With HSE06 hybrid DFT, we obtain for monoclinic Ba<sub>15</sub>GeO<sub>48</sub>Ti<sub>12</sub>Zr<sub>4</sub> in Cm, No. 8 a bandgap calculated with spin–orbit coupling (SOC) of 3.24 eV, a density of 5.97 g/cm^3 and an energy relative to competing phases of 20 meV/atom.